First-principles data

When Be4Se3S in P-43m is calculated with DFT-LDA, the volume is 15.6 Å³ per atom.
We ran PBE+U on Ba4NiNbO8 in Cmmm and found that its energy of formation is -2.81 eV per atom.
When Zn4Se2TeS in Pmm2 is calculated with DFT-LDA (remark: doubtful: it includes the strain energy of another functional's geometry), the energy relative to the I-42m order is 4.704 meV/atom.
We ran revPBE on MgSiNSb in P3m1 (+2% uniaxial strain along [0001]) and found that its volume is 21.2 Å³ per atom.
We ran DFT (PBE) on Ti2SiGe3 in Pc and found that its energy of formation is -0.42 eV per atom.
When a 2D form of GaSe (+1% uniaxial strain along a shortest lattice vector) is calculated with DFT (PBEsol), the mean electron mass is 0.15 electron masses.
When BaSrInBiSe6 in F-43m is calculated with DFT (PBE), the density of states within about 0.2 eV of the Fermi level is 0.687 states/eV per atom.
We ran DFT (PBE) on Ga in C2/c and found that its shortest distance from Ga to another atom is 2.755 Å.
We ran r2SCAN meta-GGA on SnTiO3 in Amm2 and found that its volume is 12.7 Å³ per atom.
When Ni3Al in Fm-3m (at 3 GPa) is calculated with DFT (PBEsol), the lowest optical phonon at the zone centre (negative if imaginary) is 198.5 cm⁻¹.
We ran DFT (PBE) on PbSrGe2O6 in P4/mmm and found that its calculated band gap is 0.00 eV.
We ran r2SCAN meta-GGA on CsMnF4 in P4/n and found that its net moment is 0.67 μB per atom.